* SiC (111)B [F-43m]/Cu2O (111) [Pn-3m] junction, coincidence cell 2: r2SCAN+rVV10 work of interfacial separation 2.56 J m-2, shortest nearest-neighbour distance across the interface 1.67 Å, interfacial dipole energy -0.0194 eV
* Ba0.8Be0.2O/4H-SiC stack: r2SCAN with hybrid band edges (remark: a learned potential made the glass; this method failed a lab check: barrier for electrons) conduction-band offset (Ba0.8Be0.2O minus 4H-SiC) -0.401 eV
* SrGd2O4 (100) [Pnma]/MoTe2 (0001) [P6_3/mmc] junction: r2SCAN+rVV10 work of interfacial separation 0.374 J m-2, shortest nearest-neighbour distance across the interface 3.38 Å, interfacial dipole energy -0.625 eV
* MoSTe/HfSeS bilayer: r2SCAN+rVV10 with HSE06 band edges (remark: unreliable, as it has next to no gap) conduction-band offset (MoSTe minus HfSeS) 1.32 eV
* AgGaS2 (101) [I-42d]/CuInS2 (101) [I-42d] junction: r2SCAN+rVV10 work of interfacial separation 1.29 J m-2, shortest nearest-neighbour distance across the interface 2.30 Å, interfacial dipole energy 0.177 eV
* ZrO2 (110) [Fm-3m]/MgS (100) [Fm-3m] junction, coincidence cell 2: r2SCAN+rVV10 work of interfacial separation 0.767 J m-2, shortest nearest-neighbour distance across the interface 2.00 Å, interfacial dipole energy -0.805 eV
* ZrGe2/Si (110) interface: r2SCAN areal energy density of the interface 0.657 J m-2
* interface of β-Al0.25Ga1.75O3 with β-Al0.75In0.25GaO3 on β-Al0.75Ga1.25O3(001): a dielectric-dependent hybrid + spin-orbit coupling conduction-band offset (β-Al0.75In0.25GaO3 minus β-Al0.25Ga1.75O3) 0.201 eV, theoretical E_g(β-Al0.25Ga1.75O3) 5.41 eV, theoretical E_g(β-Al0.75In0.25GaO3) 5.61 eV
* L12 Al3Hf in Pm-3m, No. 221, partner: sapphire(0001), face: (1 1 1): a learned potential, on a structure that it relaxed and DFT didn't W_ad on sapphire(0001) (relaxed and evaluated with an ML potential, no DFT relaxation) 0.87 J m-2
* interface of β-Al0.5Ga1.5O3 with β-Al1.5Ga0.5O3 on β-Al0.5Ga1.5O3(010): a dielectric-dependent hybrid + spin-orbit coupling (remark: this method failed a lab check: barrier for holes) valence-band offset (β-Al0.5Ga1.5O3 minus β-Al1.5Ga0.5O3) 0.192 eV
* InP (110) [F-43m] deposited on PbS (110) [Fm-3m], coincidence cell 2: r2SCAN+rVV10 with HSE06 band edges valence-band offset (InP minus PbS) -0.304 eV, conduction-band offset (InP minus PbS) 0.635 eV
* InNbO4 (110) [P2/c]/BaNb2O6 (010) [C222_1] junction, coincidence cell 2: r2SCAN+rVV10 work of interfacial separation 1.50 J m-2, shortest nearest-neighbour distance across the interface 1.82 Å, interfacial dipole energy -0.829 eV
* Fd-3m Pd13Te3(100) on Fm-3m TaN(100): r2SCAN+rVV10 work of interfacial separation 2.44 J m-2, shortest nearest-neighbour distance across the interface 2.41 Å, ΔΦ (Pd13Te3 relative to TaN) 1.65 eV
* Ir3Si (001) [I4/mcm]/CaHCl (001) [P4/nmm] interface: r2SCAN+rVV10 with HSE06 band edges (remark: this method failed a lab check: a barrier's change between two metals on one substrate) Φ_Bn 2.20 eV, Φ_Bp 2.73 eV
* Al0.5Y0.5O1.29N0.14/4H-SiC stack: r2SCAN (remark: a learned potential made the glass) mass density of the insulator 4.05 g cm⁻³, ε_∞ of the gate dielectric 3.42
* Nd2O2Te (101) [I4/mmm] deposited on CaSO4 (100) [Cmcm]: r2SCAN+rVV10 with HSE06 band edges (remark: 4f levels left out) valence-band offset (Nd2O2Te minus CaSO4) 4.77 eV, conduction-band offset (Nd2O2Te minus CaSO4) -1.27 eV
* Tl (0001) on a Ga2O3 (100) (β-gallia type) substrate: r2SCAN+rVV10 with HSE06 band edges Φ_Bn 0.239 eV
* tetragonal Ir3Rh in I4/mmm, No. 139: r2SCAN enthalpy of formation -0.02 eV atom⁻¹
* R-3m B(11-20) on F-43m BN(110): r2SCAN+rVV10 work of interfacial separation 1.49 J m-2, shortest nearest-neighbour distance across the interface 1.60 Å, interfacial dipole energy 1.23 eV
* P63/mmc PtSn(10-10) on Fm-3m CaF2(111): r2SCAN+rVV10 (remark: this method failed a lab check: work of separation) work of interfacial separation 0.279 J m-2
* In2Se3-tet/WTe2 bilayer: r2SCAN+rVV10 interlayer binding energy per unit area 14.5 meV/Å^2, interlayer distance d 3.70 Å, interface dipole potential step 0.0738 eV
* TaRu (101) [P4/mmm]/SrBi2O4 (100) [C2/m] junction: r2SCAN+rVV10 shortest nearest-neighbour distance across the interface 1.98 Å, interfacial dipole energy 2.31 eV
* HoHg (110) [Pm-3m]/IrF3 (01-12) [R-3c] junction: r2SCAN+rVV10 (remark: this method failed a lab check: work of separation) work of interfacial separation 3.12 J m-2
* I4/mmm Y2BiO2(103) on R-3m RbLaO2(10-14), fit 2: r2SCAN+rVV10 shortest nearest-neighbour distance across the interface 2.17 Å, interfacial dipole energy 2.25 eV